Formula; System; Functional; Remark; eQV_zz/h for ⁹⁵Mo [MHz]
monoclinic ZrO₂; Mo at the Zr position, charge 0, spin 1, about C1 symmetry, nucleus: Mo with 7 O at 2.02 to 2.21 Å, part of the defect and with the most spin; r²SCAN on HSE06 geometries; not checked against measurements; -3.82